Calculations on Rh2/(OH + H)/Si(100)-(2×1) (one pair on each dimer, all OH on the same side of the row) (putative ground state, reactive adsorption included) with GGA-PBEsol (remark: the same calculation in r2SCAN+rVV10 missed its lab check; an atom lies within the surface; it reacts with the surface, and a lower structure may well be missing) yield an E/atom above the bulk metal of 0.42 eV and an E<sub>b</sub>/n relative to isolated gas-phase atoms (positive = bound) of 6.26 eV.